Calculated properties

PBE gives LaCuOSe (lanthanum copper oxyselenide) (P4/nmm, tetragonal) a static dielectric constant of 23.1.
PBEsol gives PtNiGeSi (Pmc2₁, orthorhombic) ((001)-plane biaxial strain: +1%, cell clamped out of plane) a mean distance to the nearest neighbour of 2.354 Å, a shortest distance from Si to its first shell of neighbours of 2.344 Å and a longest distance from Si to its first shell of neighbours of 2.483 Å.
PBEsol gives AgCu2AuSn2 (I4mm) (at 4.5 GPa) a volume of 17.1 Å³ per atom.
PBEsol gives B₂Nb₂SO₇ (Cm, monoclinic) (-2% equibiaxial strain in (010)) a lattice constant a of 8.451 Å, a lattice constant b of 6.308 Å, a lattice constant c of 5.490 Å, a density of 5.026 g/cm³, a mean distance to the nearest neighbour of 1.587 Å and a shortest distance from S to its first shell of neighbours of 1.859 Å.